DFT results

CH3CH2I adsorbed on Ru(0001) precovered with 2.9 tmm per nm², 1.02 nm² cell, tmm: trimethylenemethane / r2SCAN+rVV10//rev-vdW-DF2 (remark: the same calculation in rev-vdW-DF2 missed its lab check on clean surfaces; it binds differently on the clean surface) / shift in adsorption energy vs. the clean surface (positive if weaker) 1.24 eV